Calculated properties

LaCdGa2Al4 (P4/mmm); hybrid DFT (HSE06); density of states within about 0.4 eV of the Fermi level: 0.291 states/eV per atom